Simulation summary

Calculations on p-type conduction in BiZnInS4 (bismuth zinc indium sulfide) (space group Imma) with r²SCAN + spin-orbit coupling (remark: The undoped crystal's own electrons and holes change the coefficient by 10 μV/K or more up to 10¹⁹ per cm³ at 900 K, and the second set's often at heavier doping and lower temperature too. Those values hang on the gap, and on giving electrons and holes the same relaxation time. r2SCAN usually makes a gap too narrow. HSE06 gives these bands a gap of 1.20 eV) yield a thermoelectric power at 900 K and a carrier density of 1e+18 cm⁻³ of 39 μV K⁻¹, a thermoelectric power at 900 K and a carrier density of 1e+19 cm⁻³ of 540 μV K⁻¹, a thermoelectric power at 900 K and a carrier density of 1e+20 cm⁻³ of 369 μV K⁻¹ and a thermoelectric power at 900 K and a carrier density of 1e+21 cm⁻³ of 173 μV K⁻¹.
Calculations on CuV4O11 (copper vanadium oxide) (space group Cm) with r2SCAN (remark: has imaginary modes) yield a frequency of the most unstable phonon mode of -90 cm⁻¹, a maximum phonon frequency of 1034 cm⁻¹ and a highest zone-center longitudinal optical phonon frequency of 1034 cm⁻¹.
Calculations on Sr2CaP2 (strontium calcium phosphide) (space group Cmc21) with r²SCAN + spin-orbit coupling yield an undoped electrical conductivity over relaxation time along the a axis at 900 K of 0.00024 ×10¹⁸ per Ω m s, an intrinsic σ/τ along b at 900 K of 6e-05 ×10¹⁸ per Ω m s and an undoped electrical conductivity over relaxation time along the c axis at 900 K of 8.5e-05 ×10¹⁸ per Ω m s.
Calculations on Bi2TeO6 (space group Cmce) with r2SCAN yield an orientationally averaged clamped-ion permittivity of 5.42.